monoclinic GeOsSe (P2$_1$/c, No. 14) by a learned potential, on a structure that the potential relaxed and DFT didn't => volume of the MLFF-optimized structure without DFT optimization 17.14 Å³ per atom, E$_f$ (MLIP energy and geometry, not DFT-relaxed) -0.174 eV/atom, machine-learned force field energy above the hull of competing phases (MLFF-optimised geometry, not optimised by DFT) 30 meV per atom
YIr3B (Pm-3m), (110) surface by r²SCAN+rVV10 => specific surface energy 2.64 J m⁻²
tetragonal LaZnSbO (P4/nmm, No. 129) by r²SCAN+rVV10 => crystallographic density D$_x$ 6.73 g/cc, decomposition energy (negative if stable) -74 meV per atom, energy of cohesion 4.84 eV/atom
orthorhombic Zn$_4$Sb$_2$Te$_3$(011) slab (P222$_1$, No. 17) by r²SCAN+rVV10 => specific surface energy 0.46 J m⁻²
orthorhombic Ti$_2$O$_3$ (Pbca, No. 61) by HSE06, on the structure from r²SCAN+U => high-frequency dielectric constant ε$_∞$ 5.78 [lab value: Ti2O3 (R-3c): electronic permittivity 31.2 (in the basal plane, IR reflectance oscillator fit)]
CaLa2C6 (P21/c), temperature: 300 by Boltzmann equation in r²SCAN => mean ratio of phonon line width to phonon frequency at 300 K (DFT-BTE, r2SCAN) 10.98 %
cubic Ag$_3$VTe$_4$ (P-43m, No. 215) by HSE => calculated band gap 1.19 eV
TaSbO5 (Cc), (100) surface by r²SCAN (remark: may be polar) => specific surface energy 1.21 J m⁻²
orthorhombic MgCo$_2$O$_4$ (Pnma, No. 62) by r²SCAN => mean atomic volume 8.5 Å³ per atom
rhombohedral NiB$_{12}$ (R-3m, No. 166) by r²SCAN => bulk modulus B 198 GPa
TlBiTe2 (Fd-3m) by r²SCAN+rVV10 (remark: without LO-TO splitting) => highest phonon wavenumber at q = 0 (without LO–TO splitting) 109 cm⁻¹
monoclinic Rb$_4$Zn$_9$Sb$_{14}$ (C2/c, No. 15) by HSE => formation energy from the elements -0.23 eV/atom
chromatite (CaCrO$_4$) by r²SCAN+U (remark: without LO-TO splitting) => highest phonon wavenumber at q = 0 (without LO–TO splitting) 944 cm⁻¹
AlCr(BO3)2 (C2/m) by HSE => calculated band gap 4.79 eV
CsLiZrS3 (Cmcm) by HSEsol => calculated E$_g$^dir 2.38 eV, calculated energy gap including spin-orbit interaction 2.07 eV, crystallographic density D$_x$ 3.83 g/cc, decomposition energy (negative if stable) 4 meV per atom
rhombohedral FeCoSi$_4$ (R-3m, No. 166) by r²SCAN (remark: the magnetic order is undecided) => maximum atomic magnetic moment μ$_{max}$ 0.73 Bohr magnetons, μ_0M_s 0.00 T, Fermi-level spin polarization magnitude 0.00 %, magnetic energy difference ΔE = E$_{other}$ − E$_{FM}$ (lowest-energy other order) -2 meV per magnetic atom